Simulation summary

When the Mn interstitial (Mn$_{\mathrm{i}}$) in ordered Mg$_{0.125}$Zn$_{0.875}$Se [F$\bar{4}$3m, No. 216] (alloy with ordered site occupancies) is calculated with HSE06 (remark: a lower state may be missing; this method missed its lab check on levels), the ZPL energy for hole capture by the +1 charge state is 2.03 eV, the relaxation energy E$_{rel}$ (hole capture, initial charge +1) is 0.91 eV, the mean phonon energy of the q → q + 1 hole-capture transition with q = +1 is 20 meV, the lower bound on the Huang–Rhys factor S for hole capture in charge state +1 is 45.1, the classical barrier for nonradiative hole capture in charge state +1 is 0.34 eV and the free-to-bound emission peak (radiative hole capture, initial q = +1) is 1.12 eV.